HSE12 gives Be3Cd3SeTe5 [P3m1] a calculated band gap Eg of 1.82 eV. DFT (LDA) gives PdSe2Br6 [P-1] (at 4 GPa) a calculated band gap Eg of 0.59 eV. OFR2 predicts that CsCl-type cobalt monosilicide (+4.5% [001]/[110] shear strain) has a calculated band gap Eg of 0.00 eV. DD-r2SCANH gives Sr2CdAsSb [Cmc21] (biaxially strained by +0.5% in the (010) plane) a calculated band gap Eg of 1.17 eV. HSE06+D3(BJ) gives Zr2TiS3H3Cl3 [Cm] a calculated band gap Eg of 2.43 eV. HISS gives Zr3Cu [P4/mmm] a calculated band gap Eg of 0.00 eV. TPSSh gives InAl2NAs2 [I-4m2] (+3% biaxial strain in the (001) plane, other dimensions held) a calculated band gap Eg of 0.29 eV. MVS gives Co4NiPtGa6 [I4/mmm] a calculated band gap Eg of 0.00 eV.